PBE+D3 run on BiSbSTe2, sheet, two layers, turned 180°, Te over S (remark: doubtful) finished: valence band maximum below the vacuum level = 4.90 eV